Simulation summary

| Crystal | Space group | Case | Functional | Remark | Result |
|---|---|---|---|---|---|
| 4H-SiC | P63mc | N on C's site next to a vacancy of Si, 4H polytype, charge -3, on the Si site with 4 C at 1.88 to 1.89 Å and the C site with 4 Si at 1.88 to 1.90 Å, atom: Si with 1 N at 1.76 Å and 3 C at 1.88 to 1.90 Å, 1.8 Å from the defect | r2SCAN ΔSCF | such values missed their lab check; the frozen core may make Si's shifts 10 to 20% too large | core-level Si 2p binding-energy shift (relative to the same site in the perfect crystal) -0.66 eV; core-level Si 2p binding-energy shift (relative to the mean over Si's sites in the perfect crystal) -0.64 eV; initial-state part of the Si 2p shift (relative to the same site in the perfect crystal) -0.75 eV; final-state (screening) part of the Si 2p shift (relative to the same site in the perfect crystal) 0.09 eV |
| amorphous SiO2 surface with 4.1 OH nm⁻² | - | etch step (*O)3SiF + HF(g) → (*O)2SiF2 + *OH (HF breaking the Si-O back bond, with a neighbouring group of the surface as the proton's relay), one Si at the site coordinated before the step to F at 1.59 Å and O at 1.60, 1.63 and 1.63 Å, 1.45 nm² simulation cell | transition-state theory on rev-vdW-DF2//r2SCAN+rVV10 | r2SCAN+rVV10 missed its lab check on barriers; one patch of a glass that a learned potential made; one site of one small amorphous model; the reference surface relaxed to a lower form; the surface is metastable, as it has a lower form | log10 of the rate of crossing the barrier in s⁻¹ (from the gas at 1 Torr, per free site, 25 °C) -17.0; log10 of the rate of crossing the barrier in s⁻¹ (from the gas at 1 Torr, per free site, 250 °C) -9.0; log10 of the rate of crossing the barrier in s⁻¹ (from the gas at 1 Torr, per free site, 600 °C) -4.7; log10 of the rate constant of crossing the barrier in s⁻¹ (from the adsorbed state, 25 °C) -15.6; log10 of the rate constant of crossing the barrier in s⁻¹ (from the adsorbed state, 250 °C) -3.7; log10 of the rate constant of crossing the barrier in s⁻¹ (from the adsorbed state, 600 °C) 2.6 |
| Ag self-diffusion along the Σ11 (113)[1-10] symmetric tilt grain boundary in fcc Ag | - | - | PBEsol | the same calculation in r2SCAN missed its lab check | activation energy including any defect formation (along [1-10]) 1.12 eV; activation energy including any defect formation (along [33-2]) 1.55 eV |
| ordered Hf0.5Zr0.5O2 | P21 | substitutional lanthanum on the zirconium site (La_Zr), ordered phase of the alloy | DD-RSH-CAM | less sure for a partly filled d or f shell; this method missed its lab check | transition level above valence band (0/-1) 1.45 eV; transition level below conduction band (0/-1) 5.29 eV |
| polar orthorhombic (Pca21) Hf0.5Zr0.5O2 with Sn on 6.25% of the cation sites and uncompensated vacancies on 1.56% of the O sites | - | stress-free, one quasi-random Hf15Zr15Sn2O63 cell, uniform polarization reversal through the tetragonal structure | PBEsol | the same calculation in r2SCAN+rVV10 missed its lab check; real films switch at far lower fields | intrinsic coercive field from the path's steepest slope (forward) 12.5 MV/cm; intrinsic coercive field from the path's steepest slope (backward) 8.7 MV/cm |
| β-Ga2O3(010) slab in vacuum (10 cation layers, bulk space group C2/m) | - | indexed in a 12.2 × 3.0 × 5.8 Å basis, double-sided H2O adsorption, 10 per side per 69 Å² cell | r2SCAN+rVV10 | not checked against measurements | effective coordination number in cation layer 1 (counted from the surface, mean of both faces) 4.9; effective coordination number in cation layer 2 (counted from the surface, mean of both faces) 4.9; effective coordination number in cation layer 3 (counted from the surface, mean of both faces) 4.9; effective coordination number in cation layer 4 (counted from the surface, mean of both faces) 4.9; effective coordination number in cation layer 5 (counted from the surface, mean of both faces) 4.9 |
| bare C54-phase TiSi2(001) | - | surface Ti atom (bonded to 8 Si, and to F of the adsorbate; 0.1 Å above the adsorbate-free surface's top heavy atom) beside intact adsorbed WF6, areal coverage of 0.64 per square nanometer | RPBE ΔSCF on r2SCAN+rVV10 geometries | its lab check passed, but had no case like this; the thin slab distorts; the surface is metastable, as it has a lower form; at best metastable, as a reacted form is lower | core-level Ti 2p3/2 binding-energy shift (relative to the substrate's own line) 0.86 eV |
| third transition state in the aqueous cleavage of the Si-N bond of SiF3-NHSiH3 (a cluster model of silicon nitride) by HF with acetic acid | - | 3 further explicit waters, etchant at 1 mol/L, its parts already together, associative path; at this point: Si-O forms | B3LYP-D4/C-PCM | - | Si-N distance (bond to the leaving group) 1.919 Å; magnitude of the imaginary frequency 37 cm-1; Si-O distance (forming bond) 3.350 Å; angle between the forming bond and the bond to the leaving group 83 degrees |
| clean TiN(100) surface | - | reaction [CH3O]* + RuCp2 → C5H5* + [CH3O]Ru(C5H5)* (RuCp2 = bis(cyclopentadienyl)ruthenium) at a full inhibitor layer of trimethoxy(propyl)silane (bound by Si(nPr)(OMe)3 → SiC5H13O2* + CH3O*; 1.7 per nm²), less one molecule per cell,, slab cell with a surface area of 1.78 nm² | r2SCAN+rVV10 | not checked against measurements; from a constrained structure, not a true saddle; the constraint may raise the top | transition-state energy (relative to the separated reactants) 2.89 eV; activation barrier (from the adsorbed state) 3.84 eV |
| clean Mo(110) surface | - | reaction Mo(NMe2)4 → C8H23MoN4* + H* (by C-H scission; Mo(NMe2)4 = tetrakis(dimethylamido)molybdenum) at a full inhibitor layer of aniline (bound by aniline → C6H6N* + ½ H2; 2.6 per nm²), slab cell with a surface area of 1.54 nm² | rev-vdW-DF2//r2SCAN+rVV10 | not checked against measurements; an unconfirmed saddle; the inhibitors move aside, over an unknown barrier | transition-state energy (relative to the separated reactants) 1.30 eV; activation barrier (from the adsorbed state) 1.96 eV; shift of the transition-state energy by the inhibitor (inhibited less uninhibited surface, each at its best site) 4.84 eV |
| melt-quenched amorphous InGaZnO4 (quench rate 270 K/ps) | - | O atom (bonded to 3 Ga and 1 Zn; 3.33 Å from the defect) at an O vacancy (charge 0; the missing O was bonded to 1 In and 3 Zn; nearest metals In at 1.4 Å, Zn at 1.7 Å, Zn at 2.1 Å, Zn at 2.4 Å and Ga at 3.7 Å) | r²SCAN | not checked against measurements; a learned potential made the glass; with the core hole its sign may differ | initial-state O 1s binding-energy shift (relative to its element's mean in the defect-free film) 1.23 eV; initial-state O 1s binding-energy shift (relative to the same atom without the defect) 0.33 eV |
| F_i defect in amorphous In-Zn oxide, cation ratio In:Zn = 2:1 | - | fluoride site in the -1 state, F–cation distances 2.01 Å (Zn) and 2.24 Å (In), E_F at the CB edge, ref. ½F2 | HSE06 (relaxed in HSE06) | a learned potential made the glass; not checked against measurements; one site in one model; the glass itself moved as HSE06 relaxed it | formation energy (charge -1) -3.34 eV |
| gas-phase dissociative electron attachment e⁻ + Se(OH)(OMe) → Se(OMe) + OH⁻ | - | - | B2GP-PLYP-D3(BJ)//ωB97X-D3(BJ) | not checked against measurements | thermochemical threshold energy at 0 K 1.07 eV |
| wurtzite-type AlN with calcium substituted on 25% and germanium on 25% of the cation sites | - | cell and ions relaxed to zero stress, single Al24Ca12Ge12N48 SQS cell | r²SCAN | - | longitudinal sound speed along c at open circuit 8.38 km/s |
| amorphous multicomponent oxide with In, Ga and Zn cations in a mole ratio of 5:1:3 | - | O atom (neighbours Ga at 1.82 Å (which has 4 O), In at 2.18 Å (6 O), In at 2.21 Å (6 O); 2.76 Å from the defect) at an O vacancy (charge 0; the missing O was bonded to 2 In and 1 Zn; nearest metals In at 1.4 Å, In at 2.1 Å, Zn at 2.2 Å, In at 3.2 Å and Zn at 3.3 Å), broadened by 1 eV, energy scale aligned to the experimental peak of ZnO | r2SCAN with half a core hole | not checked against measurements; a learned potential made the glass | peak cross-section of the O K-edge absorption (1st of 3 peaks) 1.58 Mb; peak cross-section of the O K-edge absorption (2nd of 3 peaks) 0.88 Mb; peak cross-section of the O K-edge absorption (3rd of 3 peaks) 0.36 Mb |
| amorphous multicomponent oxide with In, Ga and Zn cations in a mole ratio of 2:3:1 | - | O atom (bonded to 1 In, 1 Ga and 2 Zn; 3.20 Å from the defect) at an O vacancy holding one H (charge -1; as H on metal; the missing O was bonded to 1 In, 2 Ga and 1 Zn; nearest metals Zn at 1.5 Å, Ga at 1.8 Å, Ga at 2.1 Å, Zn at 2.6 Å and In at 3.6 Å) | r²SCAN | such values missed their lab check; a learned potential made the glass; metals trap two of the electrons, and in HSE06 such forms are almost never as stable as charge +1 | quadrupole coupling C_Q of ¹⁷O 4.57 MHz; field-gradient asymmetry η 0.73 |
| zinc blende Ge0.5Si0.5 | F-43m | substitutional boron on the silicon site (B_Si), ordered structure, -1 charge state | PBEsol | - | on-site force constant of B (in any direction) 11.7 eV/Å² |
| Te-substituted Pca2₁ ZrO2, 12.5% of cation sites | - | zero stress, single Zr28Te4O64 SQS, single domain, axis 1 ∥ long axis, axis 3 ∥ P (fluorite reference) | r²SCAN | not checked against measurements | piezoelectric constant e33 -0.71 C/m²; piezoelectric constant e31 -1.76 C/m²; piezoelectric constant e32 -1.19 C/m²; piezoelectric constant e15 -0.57 C/m²; piezoelectric constant e24 0.78 C/m² |
| the reaction OH* → H* + O* on Si-terminated tetragonal MoSi2(112) precovered with 7.3 O per nm² | - | 1.24 nm² cell | optB88-vdW//rev-vdW-DF2 | not checked against measurements; the surface itself rearranges; the layer rearranges into a lower form than its reference; the layer has a lower arrangement that the search missed; may include a further rebuilding of the surface | reaction energy (each species adsorbed separately) -1.20 eV |
| bare W(110) | - | triisobutylaluminium adsorbed, 1.48 nm² cell | RPBE//r2SCAN+rVV10 | not checked against measurements | molecular adsorption energy (negative if bound) -0.01 eV |
| glassy phosphosilicate network of composition Si32P4O74 with 0.125 P atoms per Si | - | reaction P=O + NH3 → P(NH2)-OH of one molecule with one P=O bond, minimum over the sampled bonds of this type | r2SCAN+rVV10 | this method missed its lab check on reaction energies; the glass is a bond-switching model | reaction energy (from the free gas and the empty glass, negative if favourable) -0.03 eV |
| platinum | Fm-3m | O–vacancy complex, oxygen uptake from gaseous O2 at a site bordered by 3 Pt, counting the cost of creating the vacancy | RPBE on rescaled r2SCAN geometries | not checked against measurements; run without spin, though r2SCAN would give the crystal moments | solution energy (without zero-point energy) 1.35 eV; solution energy (with zero-point energy from r2SCAN) 1.39 eV |
| the reaction Ru(C2H5)Cp(CO)2* → Ru(CH3CH)Cp(CO)2* + H* on Ru(0001) precovered with 3.1 C2H5 per nm² | - | 1.59 nm² cell | harmonic transition-state theory on rev-vdW-DF2 | this method missed its lab check on clean surfaces' barriers; the barrier may be too high, as the path starts above the reactants' lowest state; may be too fast, as any rise to the separated fragments isn't counted | log10 of the forward rate constant in s⁻¹ (200 °C) 7.0; log10 of the forward rate constant in s⁻¹ (300 °C) 8.1; log10 of the forward rate constant in s⁻¹ (400 °C) 8.9; log10 of the reaction probability per collision from the gas (300 °C, if the layer doesn't block it) 0.0 |
| amorphous In-Ga-Zn oxide (In:Ga:Zn = 1:1:2) | - | Zn atom (bonded to 5 O; to 4 O without the defect; 2.47 Å from the defect) at interstitial H (charge +1; as a hydroxyl; nearest metals Zn at 2.2 Å, Zn at 2.4 Å, Zn at 2.5 Å, Ga at 2.5 Å and In at 2.7 Å) | r²SCAN | not checked against measurements; a learned potential made the glass; without the cell's charged background, about 0.2 eV higher per unit of positive charge; with the core hole its sign may differ | initial-state Zn 1s binding-energy shift (relative to its element's mean in the defect-free film) 0.22 eV; initial-state Zn 1s binding-energy shift (relative to the same atom without the defect) -0.07 eV |